{"compound": "Ag16 O32 Sb1 Si7 Zn8", "space_group": "P1, no. 1", "method": "r²SCANh", "magnetization M [μB per atom]": 0.0}